First-principles data

Formula & Symmetry & Case & Theory & Result \\
\hline
Hf2Zr2Al3 & Cmmm & neutral C interstitial, 28-atom cell & LDA & electronic DOS in a window of about ±0.4 eV centered on the Fermi energy 0.618 states/eV per atom \\
InNiMg & #62 & (100)-oriented surface, 4.3 Å thick film & HSE06 & electron work function 3.5 eV \\